First-principles data

Task: estimate the r2SCAN result for Ta3W2Pd [P4/mmm, no. 123].
Answer: imaginary part of the interband dielectric function at 0.5 eV 68, imaginary part of the interband dielectric function at 0.75 eV 43, imaginary part of the interband dielectric function at 1 eV 40, imaginary part of the interband dielectric function at 1.25 eV 37, imaginary part of the interband dielectric function at 1.5 eV 36 and imaginary part of the interband dielectric function at 2 eV 32

Task: estimate the r2SCAN result for Sc3PtGa2 [P4/mmm, no. 123].
Answer: imaginary part of the interband dielectric function at 0.5 eV 23, imaginary part of the interband dielectric function at 0.75 eV 38, imaginary part of the interband dielectric function at 1 eV 49, imaginary part of the interband dielectric function at 1.25 eV 38, imaginary part of the interband dielectric function at 1.5 eV 31 and imaginary part of the interband dielectric function at 2 eV 20

Q: What does r2SCAN give for Heusler Au2TiIn?
A: The imaginary part of the interband dielectric function at 0.5 eV is 32, the imaginary part of the interband dielectric function at 0.75 eV is 30, the imaginary part of the interband dielectric function at 1 eV is 27, the imaginary part of the interband dielectric function at 1.25 eV is 24, the imaginary part of the interband dielectric function at 1.5 eV is 20 and the imaginary part of the interband dielectric function at 2 eV is 22.

Q: What does r2SCAN give for Ca6Au5In [Cmmm, no. 65]?
A: The imaginary part of the interband dielectric function at 3 eV is 6.1 and the imaginary part of the interband dielectric function at 5 eV is 5.1.

Task: estimate the r2SCAN result for BaMg3In3 [Pmmn, no. 59].
Answer: imaginary part of the interband dielectric function at 0.5 eV 47, imaginary part of the interband dielectric function at 0.75 eV 25, imaginary part of the interband dielectric function at 1 eV 22, imaginary part of the interband dielectric function at 1.25 eV 30, imaginary part of the interband dielectric function at 1.5 eV 39 and imaginary part of the interband dielectric function at 2 eV 33

Q: What does r2SCAN give for Sc2Mg [P-3m1]?
A: The imaginary part of the interband dielectric function at 3 eV is 8.5 and the imaginary part of the interband dielectric function at 5 eV is 5.9.

Q: What does r2SCAN give for Sr8Rh3Ag2 [Cmmm]?
A: The imaginary part of the interband dielectric function at 0.5 eV is 41, the imaginary part of the interband dielectric function at 0.75 eV is 38, the imaginary part of the interband dielectric function at 1 eV is 30, the imaginary part of the interband dielectric function at 1.25 eV is 27, the imaginary part of the interband dielectric function at 1.5 eV is 20 and the imaginary part of the interband dielectric function at 2 eV is 11.

Task: estimate the r2SCAN result for Zr3Zn2Al [Cmmm, no. 65].
Answer: imaginary part of the interband dielectric function at 3 eV 15 and imaginary part of the interband dielectric function at 5 eV 7.3

Task: estimate the r2SCAN result for W3Ru3Ir2 [Pmmm, no. 47].
Answer: imaginary part of the interband dielectric function at 3 eV 26 and imaginary part of the interband dielectric function at 5 eV 14

Task: estimate the r2SCAN result for La3Pt2Sn3 [Cmcm].
Answer: imaginary part of the interband dielectric function at 3 eV 13 and imaginary part of the interband dielectric function at 5 eV 9.4

Q: What does r2SCAN give for FeNi2Zn [Cmmm, no. 65]?
A: The imaginary part of the interband dielectric function at 3 eV is 14 and the imaginary part of the interband dielectric function at 5 eV is 6.8.

Task: estimate the r²SCAN+U result for EuMn7O12 [Im-3, no. 204].
Answer: imaginary part of the interband dielectric function at 0.5 eV 13, imaginary part of the interband dielectric function at 0.75 eV 12, imaginary part of the interband dielectric function at 1 eV 9.6, imaginary part of the interband dielectric function at 1.25 eV 5.2, imaginary part of the interband dielectric function at 1.5 eV 3.3 and imaginary part of the interband dielectric function at 2 eV 2.3

Task: estimate the r2SCAN result for ScZrRuRh [P4mm, no. 99].
Answer: imaginary part of the interband dielectric function at 3 eV 13 and imaginary part of the interband dielectric function at 5 eV 14

Task: estimate the r2SCAN result for LaRhGe2Si [I4mm, no. 107].
Answer: imaginary part of the interband dielectric function at 3 eV 16 and imaginary part of the interband dielectric function at 5 eV 9.5

Q: What does r2SCAN give for Nb2Fe3Pt [P63/mmc, no. 194]?
A: The imaginary part of the interband dielectric function at 0.5 eV is 131, the imaginary part of the interband dielectric function at 0.75 eV is 82, the imaginary part of the interband dielectric function at 1 eV is 53, the imaginary part of the interband dielectric function at 1.25 eV is 41, the imaginary part of the interband dielectric function at 1.5 eV is 35 and the imaginary part of the interband dielectric function at 2 eV is 25.

Q: What does r2SCAN give for V2MnCo3Ga2 [Pn-3m, no. 224]?
A: The imaginary part of the interband dielectric function at 0.5 eV is 38, the imaginary part of the interband dielectric function at 0.75 eV is 35, the imaginary part of the interband dielectric function at 1 eV is 27, the imaginary part of the interband dielectric function at 1.25 eV is 24, the imaginary part of the interband dielectric function at 1.5 eV is 20 and the imaginary part of the interband dielectric function at 2 eV is 26.

Task: estimate the r2SCAN result for Ti2MnRu [Fm-3m, no. 225].
Answer: imaginary part of the interband dielectric function at 3 eV 25 and imaginary part of the interband dielectric function at 5 eV 14

Q: What does r2SCAN give for BaMgGaSn2 [I-4m2, no. 119]?
A: The imaginary part of the interband dielectric function at 0.5 eV is 24, the imaginary part of the interband dielectric function at 0.75 eV is 28, the imaginary part of the interband dielectric function at 1 eV is 23, the imaginary part of the interband dielectric function at 1.25 eV is 20, the imaginary part of the interband dielectric function at 1.5 eV is 18 and the imaginary part of the interband dielectric function at 2 eV is 29.

Task: estimate the r2SCAN result for ScAuGa2 [P4/mmm, no. 123].
Answer: imaginary part of the interband dielectric function at 3 eV 13 and imaginary part of the interband dielectric function at 5 eV 8.4

Q: What does r²SCAN+rVV10 give for Sr4As3 [I-43d, no. 220]?
A: The imaginary part of the interband dielectric function at 0.5 eV is 26, the imaginary part of the interband dielectric function at 0.75 eV is 8.5, the imaginary part of the interband dielectric function at 1 eV is 8.2, the imaginary part of the interband dielectric function at 1.25 eV is 3.4, the imaginary part of the interband dielectric function at 1.5 eV is 0.95 and the imaginary part of the interband dielectric function at 2 eV is 0.17.

Q: What does r2SCAN give for MnNi2CuN [P4/mmm, no. 123]?
A: The imaginary part of the interband dielectric function at 3 eV is 12 and the imaginary part of the interband dielectric function at 5 eV is 9.4.

Task: estimate the r2SCAN result for Y6MgAg5 [Immm, no. 71].
Answer: imaginary part of the interband dielectric function at 0.5 eV 67, imaginary part of the interband dielectric function at 0.75 eV 52, imaginary part of the interband dielectric function at 1 eV 27, imaginary part of the interband dielectric function at 1.25 eV 13, imaginary part of the interband dielectric function at 1.5 eV 9.3 and imaginary part of the interband dielectric function at 2 eV 9.1

Q: What does r2SCAN give for Sc3IrCu [Cmcm, no. 63]?
A: The imaginary part of the interband dielectric function at 0.5 eV is 54, the imaginary part of the interband dielectric function at 0.75 eV is 55, the imaginary part of the interband dielectric function at 1 eV is 37, the imaginary part of the interband dielectric function at 1.25 eV is 24, the imaginary part of the interband dielectric function at 1.5 eV is 16 and the imaginary part of the interband dielectric function at 2 eV is 10.

Task: estimate the r2SCAN result for ScPtAs [P-62m].
Answer: imaginary part of the interband dielectric function at 0.5 eV 34, imaginary part of the interband dielectric function at 0.75 eV 17, imaginary part of the interband dielectric function at 1 eV 20, imaginary part of the interband dielectric function at 1.25 eV 26, imaginary part of the interband dielectric function at 1.5 eV 23 and imaginary part of the interband dielectric function at 2 eV 19